Calculated properties

When Cd$_{4}$MnTe$_{5}$ (I$\bar{4}$) is calculated with r²SCAN+rVV10, the net spin moment is 0.00 μB per atom. We ran r2SCAN on EuRhSiH (P4/nmm) and found that its calculated density is 7.19 g/cc, its signed distance to the hull of all other phases (positive above) is 19 meV/atom, its cohesive energy per atom is 4.56 eV/atom and its D(E$_{F}$) is 0.69 per eV per atom. We ran r2SCAN on CuHgO$_{2}$ (I4$_{1}$/a) (species: H2) and found that its energy release (−ΔE) on reactive uptake of H$_{2}$ is 2.33 eV per molecule and its first-step H$_{2}$ uptake by mass is 0.68 %. When the (211) HfZn surface (Pm$\bar{3}$m) is calculated with r2SCAN, the surface energy per unit area is 2.05 J m-2.